First-principles data

a-SiO2 (4.1 OH/nm²), band of the bend of OH bonded to Si (mixed with the Si-O stretch of OH bonded to Si; the 2nd highest in wavenumber of 3 such; one mode per cell) at the reacting site before the step O-H* + O-Hf(OH)3* → (O)2Hf(OH)2* + H2O (earlier: HfCl4 binds at O-H and loses Cl as HCl, then H2O replaces the grafted group's Cl with OH, releasing HCl (three times)), 1.5 nm² supercell by r2SCAN+rVV10 (remark: not checked against measurements; one small patch, and a learned potential made the glass) → I_IR per cell (E ⊥ surface) 4.8 km/mol